{"formula": "HfSnO4", "sg": "Cmmm", "case": "-3% (001) biaxial strain", "xc": "PET-OMAD-S (machine-learned potential)", "energy relative to the unstrained cell [meV/atom]": 23.78, "mean in-plane stress, positive in tension [GPa]": -10.62}
{"formula": "HfSn3SSe7", "sg": "P3m1", "case": "-2.4% (0001) biaxial strain", "xc": "r2SCAN+D3(BJ)", "energy relative to the unstrained cell [meV/atom]": 13.68, "mean in-plane stress, positive in tension [GPa]": -3.724}
{"formula": "beta-SrCN2", "case": "under +1.8% shear between [11-20] and [0001]", "xc": "AM05", "energy relative to the unstrained cell [meV/atom]": 0.079, "shear stress [GPa]": 0.082}
{"formula": "W2IrNi", "sg": "Pmm2", "case": "uniaxially strained by +3% along [100]", "xc": "r2SCAN", "remark": "doubtful", "energy relative to the unstrained cell [meV/atom]": 17.35}
{"formula": "Pb2O3", "sg": "P21/c", "case": "uniaxially strained by +3% along [100]", "xc": "r2SCAN+rVV10", "energy relative to the unstrained cell [meV/atom]": 4.883, "uniaxial stress, positive in tension [GPa]": 3.365}
{"formula": "GaB2P3", "sg": "P3m1", "case": "-0.8% (0001) biaxial strain", "xc": "PET-MAD-S 1.6 (machine-learned potential)", "energy relative to the unstrained cell [meV/atom]": 1.547, "mean in-plane stress, positive in tension [GPa]": -2.230}
{"formula": "RbPtO6I", "sg": "P312", "case": "+1.6% (11-20) biaxial strain", "xc": "PET-OMat-S (machine-learned potential)", "energy relative to the unstrained cell [meV/atom]": 2.387, "mean in-plane stress, positive in tension [GPa]": 1.361}
{"formula": "Ag2InGaSe2Te2", "sg": "C2", "case": "under biaxial strain of +3% in the (001) plane, other dimensions fixed", "xc": "r2SCAN+rVV10", "energy relative to the unstrained cell [meV/atom]": 16.85, "mean in-plane stress, positive in tension [GPa]": 2.916}
{"formula": "ZnV2O6", "sg": "C2", "case": "-0.75% (100) biaxial strain", "xc": "PBEsol", "energy relative to the unstrained cell [meV/atom]": 0.626}
{"formula": "Al2CO", "sg": "I-42d", "case": "uniaxially strained by -2% along [100]", "xc": "PET-OMAD-S (machine-learned potential)", "energy relative to the unstrained cell [meV/atom]": 1.023, "uniaxial stress, positive in tension [GPa]": -1.508}
{"formula": "ZrPtSn", "sg": "F-43m", "case": "+1.5% uniaxial strain along [001]", "xc": "PET-OMAD-S (machine-learned potential)", "energy relative to the unstrained cell [meV/atom]": 2.087, "uniaxial stress, positive in tension [GPa]": 2.079}
{"formula": "Ir2PdGa3", "sg": "P4/mmm", "case": "under +1.5% shear between [100] and [001]", "xc": "MACE-MPA-0 (machine-learned potential)", "energy relative to the unstrained cell [meV/atom]": 0.476, "shear stress [GPa]": 0.705}
{"formula": "Sc2InN3", "sg": "Immm", "case": "uniaxially strained by +3% along [100]", "xc": "MS0", "energy relative to the unstrained cell [meV/atom]": 11.52, "uniaxial stress, positive in tension [GPa]": 10.32}
{"formula": "brownmillerite Sr2In2O5", "case": "+2.4% (100) biaxial strain", "xc": "PBEsol", "energy relative to the unstrained cell [meV/atom]": 8.808, "mean in-plane stress, positive in tension [GPa]": 3.755}
{"formula": "Sc5Al2N7", "sg": "R-3m", "case": "+1.5% biaxial strain in the (0001) plane", "xc": "PET-OMAD-S (machine-learned potential)", "energy relative to the unstrained cell [meV/atom]": 7.142, "mean in-plane stress, positive in tension [GPa]": 7.128}
{"formula": "CsMg4PAs2", "sg": "P4/mmm", "case": "+1% (100) biaxial strain", "xc": "vdW-DF3-opt1", "energy relative to the unstrained cell [meV/atom]": 1.103, "mean in-plane stress, positive in tension [GPa]": 0.704}